Compound; Symmetry; Theory; Average first-shell bond length around the N site [Å]
CdN4; C2/m, No. 12; PBEsol; 1.534